crystal, space group, method, remark, B/G, longitudinal wave velocity [km/s], vt [km/s], mean sound speed [km/s], Debye temperature θD [K], minimum phonon thermal conductivity [W m-1 K-1]
Sc4Mg3Co2, "P2/m, No. 10", DFT-r2SCAN, "metallic, and in good metals electrons carry most of the heat", 1.96, 5.25, 2.89, 3.22, 351, 0.82